DFT results

formula  system  method  remark  shift of the vacuum level by the adsorbate (relative to the adsorbate-free surface) [eV]
amorphous Al2O3 surface with OH at an areal density of 7.2 nm⁻²  reacted SiBr4 (split into Br3HOSi (with OH from the slab, with no bond to the surface) and Br (on Al)), surface coverage 0.90 nm⁻²  r2SCAN on r2SCAN+rVV10 geometries  one small patch, and a learned potential made the glass; the surface is metastable, as it has a lower form; other products may be lower  0.61
CH3-functionalized a-SiO2 with 4.1 Si-CH3 sites per nm²  reacted butanal (turned into C5H11O (with CH3 from the slab, on Si)), surface coverage 0.69 nm⁻²  r2SCAN on r2SCAN+rVV10 geometries  one small patch, and a learned potential made the glass; other products may be lower  0.15
hydroxylated monoclinic HfO2(-111), with 2.3 terminal OH and 2.3 bridging OH per nm²  adsorbed product of the step O-MoF5* + H2O → O-MoF4(OH)* + HF (earlier: MoF6 binds at O-H and loses F as HF), coverage 0.76 per nm²  r2SCAN on r2SCAN+rVV10 geometries  the product may have lower forms  -0.01